DFT results

## SrPt2Cu3 (P6/mmm)
r²SCAN results
average Bader volume per Sr atom: 17.2 Å^3
average Bader volume per Pt atom: 20.7 Å^3
average Bader volume per Cu atom: 14.3 Å^3

## tetragonal CsPb (I4_1/acd)
r²SCAN results
E(VB) − E(VB−1): 0.16 eV

## KNa(O2)2 (P2/c)
r²SCAN results
heat of formation: -0.88 eV/atom

## monoclinic BaP3 (C2/m)
r²SCAN results
b-axis electron effective mass: 0.26 m₀
effective electron mass at 2° to the ab-plane normal: 0.64 m₀
electron effective mass m_e* at 2° from a: 1.5 m₀

## orthorhombic Ca3In2Bi4 (Pnnm)
HSE results
calculated band gap: 0.00 eV

## orthorhombic Gd2S3 (Pnma)
r²SCAN results
B_0: 82 GPa

## monoclinic CsRbKH3 (P2_1/m)
r2SCAN+SOC results
spin-orbit-induced spin splitting in the valence band: 0.00 meV
linear-in-k valence-band spin-splitting parameter: 0.00 eV Å
conduction band spin-splitting energy: 0.00 meV
spin-splitting coefficient α_CB: 0.00 eV Å

## tetragonal UNi2Ru (P4/mmm)
r²SCAN results
plasma frequency ω_p: 2.12 eV
√⟨v_F²⟩: 2.42 ×10⁵ m/s
product of resistivity and mean free path: 30.3 ×10⁻¹⁶ Ω m²

## monoclinic Cs2IF7 (C2/c)
r²SCAN results
Cs 5p orbital occupancy per atom: 6.0
occupied Cs 5p band center relative to the valence band maximum: -5.57 eV
I 5p orbital occupancy per atom: 1.8
occupied I 5p band center relative to the valence band maximum: -6.31 eV
F 2p orbital occupancy per atom: 5.6
occupied F 2p band center relative to the valence band maximum: -2.75 eV

## rhombohedral Ca2Mg3Al (R-3m)
r²SCAN results
remark: metallic, and in good metals electrons carry most of the heat
electronic heat conductivity λ_e at 300 K by the Wiedemann–Franz–Lorenz law: 49 W/mK
B/G: 1.41
longitudinal sound velocity: 6.13 km/s
transverse speed of sound: 3.70 km/s
Debye-averaged speed of sound: 4.09 km/s
Debye temp.: 410 K
amorphous limit of the lattice thermal conductivity: 0.85 W/mK

## triclinic C10H10N2S6 (P-1)
r2SCAN+SOC results
r2SCAN band gap with spin-orbit coupling: 0.86 eV

## tetragonal BaSr2CaAu (P4/mmm)
r²SCAN results
average Bader volume per Ba atom: 54.6 Å^3
average Bader volume per Sr atom: 33.2 Å^3
average Bader volume per Ca atom: 38.3 Å^3
average Bader volume per Au atom: 67.2 Å^3

## CaCoGe2 (Cmcm)
r²SCAN results
11 component of the elastic stiffness tensor in Voigt notation: 134 GPa
12 component of the elastic stiffness tensor in Voigt notation: 57.6 GPa
13 component of the elastic stiffness tensor in Voigt notation: 50.2 GPa
22 component of the elastic stiffness tensor in Voigt notation: 161 GPa
23 component of the elastic stiffness tensor in Voigt notation: 85.2 GPa
33 component of the elastic stiffness tensor in Voigt notation: 136 GPa

## ScNiAs (F-43m)
r²SCAN results
heat of formation: -1.08 eV/atom

## LaPdGa (P-62m)
r²SCAN results
11 component of the elastic stiffness tensor in Voigt notation: 109 GPa
12 component of the elastic stiffness tensor in Voigt notation: 56.9 GPa
13 component of the elastic stiffness tensor in Voigt notation: 72.9 GPa
33 component of the elastic stiffness tensor in Voigt notation: 151 GPa
44 component of the elastic stiffness tensor in Voigt notation: 38.3 GPa

## monoclinic C14H4Cl2N2O6 (P2_1/c)
r2SCAN+rVV10 results
distance between the nearest carbon and hydrogen atoms: 1.08 angstrom
distance between the nearest oxygen and nitrogen atoms: 1.21 angstrom
distance between the nearest carbon and oxygen atoms: 1.22 angstrom
closest C–C contact distance: 1.38 angstrom
distance between the nearest carbon and chlorine atoms: 1.72 angstrom